Simulation summary

- IrPtSi2 (iridium platinum silicide) (P21/c), 2/2 superlattice: DFT (PBEsol) enthalpy of formation -0.79 eV/atom
- TaMoVCrC2 (Pm), 2/2 superlattice: r²SCAN+rVV10 calculated energy gap 0.00 eV